Simulation summary

## Fe$_{5}$Rh [C2/m]
GGA-PBEsol results
longitudinal sound speed in the polycrystalline material: 5.867 km s⁻¹
shear sound speed (polycrystalline): 3.148 km s⁻¹
elastic Debye temperature θ$_{D}$: 461.1 K

## C15 NbCr2 [Fd-3m], Pb substituting for Cr, 1 in 16
LAK results
remark: doubtful: it includes the strain energy of another functional's geometry
energy of substitution: 1.46 eV

## Nb$_{5}$V [C2/m], (100) slab, film 19.4 angstroms in thickness
GGA-PBEsol results
surface energy per unit area: 2.46 J/m²

## RbScO2 [I-42d], (110) surface, 6.3 Å film
r²SCAN results
calculated E$_{g}$ (direct): 3.133 eV

## RhPtNiGa [F$\bar{4}$3m], (110) slab, film 8.4 angstroms in thickness
GGA-PBEsol results
surface energy per unit area: 1.85 J/m²

## TeSe$_{5}$ [C2], (100) slab, film 21.1 angstroms in thickness
r²SCAN results
CBM depth below vacuum: 5.06 eV

## Pt$_{3}$AuZn$_{2}$ [P4/mmm], (110) slab, film 10.1 angstroms in thickness
GGA-PBEsol results
remark: doubtful
density of states within about 0.2 eV of the Fermi energy: 0.334 states/eV per atom

## PdF$_{3}$ [P321]
SOGGA results
density of states within about 0.4 eV of the Fermi energy: 0.500 states/eV per atom

## B19 WIr [Pmma], (110) slab, film 10.5 angstroms in thickness
GGA-PBEsol results
density of states within about 0.2 eV of the Fermi energy: 0.822 states/eV per atom

## W$_{2}$Sb$_{3}$ [C2/m]
r²SCAN results
density of states within about 0.4 eV of the Fermi energy: 0.437 states/eV per atom

## SnSe [I4/mmm], sulfur substitutional on selenium (SSe), 1-in-18 replacement
r²SCAN results
a-axis length: 4.260 Å
c: 13.04 Å
mean dopant-site bond length (CN = 5): 2.877 Å
volume change per atom: -0.453 %

## Mg2Au9 [C2/m], (001) surface, 18.7 Å film
GGA-PBEsol results
work function: 4.94 eV